Calculated properties

| Compound | Symmetry | System | experimental value | Functional | Remark | Result |
|---|---|---|---|---|---|---|
| COS | R3m | at 4.5 GPa | - | QSGW | - | theoretical smallest direct gap 8.284 eV |
| Re3Pd5 | Cmmm | - | - | vdW-DF2 | - | density of states within about 0.4 eV of the Fermi level 1.147 states/eV per atom |
| open-framework Si (Si24) | Cmcm | - | Si (phase not stated): hole mass = 0.16 m_e (smallest effective mass) | GLLB-SC | - | hole mass (harmonic mean over directions) 0.317 m_e |
| C6H8N3O5Re | P-1 | at 2 GPa | - | rVV10 | - | theoretical smallest direct gap 3.090 eV |
| SnPt2Se6 | C2/m | - | - | r²SCAN+rVV10 | doubtful: it includes the strain energy of another functional's geometry | energy of formation -0.47 eV/atom |
| Li5PO | P4/mmm | - | - | HSE06 | - | volume 10.9 Å³/atom |
| N | C2/m | at 1.5 GPa | - | HLE16 | - | mean electron mass 2.44 m_e |
| Sb9Se4S2 | P-1 | - | - | PET-OMAD-S (machine-learned potential) | without LO-TO splitting | top optical phonon 207 cm-1 |